First-principles data

[PBE] Al3N2P (space group P3m1): density of states within about 0.2 eV of the Fermi energy = 0.110 states/eV per atom
[LDA] C54-TiSi2, +1.5% [010] uniaxial strain: density of states within about 0.2 eV of the Fermi energy = 0.357 states/eV per atom, energy difference ΔE with respect to the unstrained lattice = 3.104 meV atom⁻¹, stress along the uniaxial loading direction (positive for tension) = 4.754 GPa
[LDA] TiWRuC (space group P63mc): density of states within about 0.2 eV of the Fermi energy = 0.624 states/eV per atom
[r2SCAN] HgAl2C2 (space group P-3m1): density of states within about 0.2 eV of the Fermi energy = 0.123 states/eV per atom
[LDA+SOC] HfZr2N3 (space group P-3m1): density of states within about 0.2 eV of the Fermi energy = 0.307 states/eV per atom
[r2SCAN] AuZnAs (space group F-43m): density of states within about 0.2 eV of the Fermi energy = 0.222 states/eV per atom, average Fermi velocity = 7.911 10⁵ m/s
[RPBE] purple plague (AuAl2) (space group Fm-3m), at 7.5 GPa: density of states within about 0.2 eV of the Fermi energy = 0.295 states/eV per atom, average Fermi velocity = 10.93 10⁵ m/s, free-carrier plasma energy averaged over all directions = 7.734 eV, mean ρ_0 × λ over crystal directions = 9.819 10⁻¹⁶ Ω m²
[LDA] Heusler LiPd2Ge (space group Fm-3m), -1% uniaxial strain along [001]: density of states within about 0.2 eV of the Fermi energy = 0.450 states/eV per atom, average Fermi velocity = 7.044 10⁵ m/s
[WC+SOC] AuIn2 (space group Fm-3m), +1% biaxial strain in the (111) plane: density of states within about 0.2 eV of the Fermi energy = 0.352 states/eV per atom, average Fermi velocity = 10.99 10⁵ m/s
[revPBE] CaF2-type PtGa2, at the lattice parameters of AuGa2: density of states within about 0.2 eV of the Fermi energy = 0.457 states/eV per atom, average Fermi velocity = 8.521 10⁵ m/s, shear modulus (VRH average) = 22.41 GPa, Young's modulus (Voigt–Reuss–Hill average) = 59.22 GPa, C11 = 78.13 GPa, C12 = 43.73 GPa
[r2SCAN] NbCu2Ir (space group P4/mmm): density of states within about 0.2 eV of the Fermi energy = 0.897 states/eV per atom, average Fermi velocity = 3.680 10⁵ m/s, shear modulus (VRH average) = 48.03 GPa, Young's modulus (Voigt–Reuss–Hill average) = 133.8 GPa, C11 = 283.4 GPa, C12 = 232.1 GPa
[optB88-vdW] GePdSi (space group P4/nmm): density of states within about 0.2 eV of the Fermi energy = 0.464 states/eV per atom